Crystal, Case, Theory, WBI of the Ti–O bond to the leaving group, Intrinsic atomic orbital partial charge on the central titanium atom [e], IAO charge q(O) of the leaving atom [e], WBI of the forming Ti–F bond
2nd TS for Ti-O cleavage with HF₂⁻(aq) as the etching species and the Ti(OH)₃-OTi(OH)₃ cluster standing in for TiO₂, "4 further explicit waters, etchant at 1 mol/L, a path on which the metal first binds the new group; at this point: Ti-F forms", ωB97M-V/SMD//B3LYP-D4, 0.70, 1.41, -0.72, 0.07